- Al4GeO8 (C2/m), neutral Al interstitial, 26-atom cell, from the pure elements: r2SCAN (remark: doubtful) defect formation energy 1.45 eV